{"formula": "Sc₅InN₆", "sg": "#10", "case": "+1% strain applied along the [010] axis", "xc": "DFT (PBE)", "remark": "without LO-TO splitting", "highest zone-center phonon frequency [cm-1]": 618}
{"formula": "Ca2HfZrO6", "sg": "Fm-3m", "xc": "DFT (PBEsol)", "computed band gap [eV]": 3.46}
{"formula": "tetragonal silver gallium sulfide", "case": "ε_biax = +3% in the (001) plane", "xc": "DFT (PBE)", "lowest optical phonon at the zone centre (negative if imaginary) [cm⁻¹]": 34.62}
{"formula": "Ta₄CrC₅", "sg": "#166", "case": "ε_biax = -1% in the (10-10) plane", "xc": "DFT (PBEsol)", "density of states within about 0.2 eV of the Fermi level [states/eV per atom]": 0.363, "spin polarisation near the Fermi level [%]": 15.72, "largest spin moment on one atom [μB]": 1.676, "energy relative to the unstrained cell [meV/atom]": 4.379, "mean in-plane stress, positive in tension [GPa]": -6.660}
{"formula": "ordered WS₁.₅Se₀.₅", "sg": "#156", "xc": "WC", "computed smallest direct gap [eV]": 1.439}
{"formula": "CSi4", "sg": "R3m", "xc": "DFT (PBEsol)", "density of states within about 0.2 eV of the Fermi level [states/eV per atom]": 0.166}
{"formula": "FeCoO₄", "case": "two-dimensional structure", "xc": "PBE+U", "density of states within about 0.2 eV of the Fermi level [states/eV per atom]": 0.394, "spin polarisation near the Fermi level [%]": 66.53, "largest spin moment on one atom [μB]": 3.685}
{"formula": "Ge₂Sb₂Te₅ (GST)", "sg": "#8", "xc": "DFT (r2SCAN)", "volume [Å³/atom]": 31.8}
{"formula": "CaZrSi₂", "sg": "#38", "case": "ε_biax = +1% in the (001) plane", "xc": "PET-OMat-S (machine-learned potential)", "volume [Å³/atom]": 20.5}
{"formula": "KLaSn₂O₆", "sg": "#123", "xc": "DFT (r2SCAN)", "volume [Å³/atom]": 13.4}
{"formula": "ordered Ga₀.₅Al₀.₅", "sg": "#166", "case": "ε_biax = -3% in the (0001) plane", "xc": "PBE+D4", "remark": "doubtful: the k-mesh, or the interpolation on it, may be too coarse; without LO-TO splitting", "highest zone-center phonon frequency [cm-1]": 248}
{"formula": "Na₂PO₈Cl", "sg": "#143", "xc": "DFT (PBEsol)", "volume [Å³/atom]": 25.9}